Simulation summary

TiNi2Pt2 (space group P2/m) (1 + 1 superlattice) was studied in mBEEF (remark: doubtful: it includes the strain energy of another functional's geometry), where its ΔE_f equals -0.31 eV/atom.

Within PET-MAD-S 1.6 (machine-learned potential), Sc3ZnN (space group Pm-3m) is found to have a ΔE_f of -1.12 eV/atom.

LaCoGe2Si (space group I4mm) was studied in HSE06 (remark: doubtful: it includes the strain energy of another functional's geometry), where its ΔE_f equals -0.54 eV/atom.

MnP-type PdGe was studied in r²SCAN, where its ΔE_f equals -0.42 eV/atom.

YBiIn2O6 (space group P-6m2) (superlattice period 2 + 2) was studied in r²SCAN, where its ΔE_f equals -2.19 eV/atom.

Within GGA-PBEsol, CuHg2BSe2S2 (space group P-4) (superlattice period 2 + 2) is found to have a ΔE_f of -0.21 eV/atom.

Within GGA-PBEsol, Ag2SiTeSe2 (space group Cmc21) is found to have a ΔE_f of -0.15 eV/atom.

Within r²SCAN, CsRb3Pt2Sb4 (space group Amm2) is found to have a ΔE_f of -0.60 eV/atom.

Within rev-vdW-DF2, Cu2Al3 (space group P-3m1) (remark: doubtful: it includes the strain energy of another functional's geometry) is found to have a ΔE_f of -0.15 eV/atom.

Zn4SSeTe2 (space group I-4) was studied in PET-MAD-S 1.6+D3(BJ) (machine-learned potential), where its ΔE_f equals -0.74 eV/atom.

alpha-VIr (space group Cmmm) was studied in rev-vdW-DF2 (remark: doubtful: it includes the strain energy of another functional's geometry), where its ΔE_f equals -0.53 eV/atom.

Within BEEF-vdW, La2PdPtGa2N2 (space group P21/m) (superlattice period 2 + 2) is found to have a ΔE_f of -0.95 eV/atom.